Crystal  Case  Functional  ECN of Mo  Average bond length of Mo [Å]  ECN of Hf  Average bond length of Hf [Å]  ECN of Zr  Average bond length of Zr [Å]
Mo-doped monoclinic Hf$_{0.5}$Zr$_{0.5}$O$_2$ (P21/c) with 12.5% of cation sites doped and charge-compensating cation vacancies on 6.25% of cation sites  unstressed, disorder represented by a single Zr$_{14}$Hf$_{12}$Mo$_4$O$_{64}$ quasirandom cell  r2SCAN+rVV10  4.5  1.852  6.6  2.122  6.6  2.129